1. GaN, rhenium atom occupying a gallium lattice site: DFT-r2SCAN distance from the Re atom to its nearest neighbour, N (charge +1) 1.93 Å, displacement of the Re atom from the lattice site (charge +1) 0.18 Å, distance from the Re atom to its nearest neighbour, N (charge 0) 2.00 Å, displacement of the Re atom from the lattice site (charge 0) 0.23 Å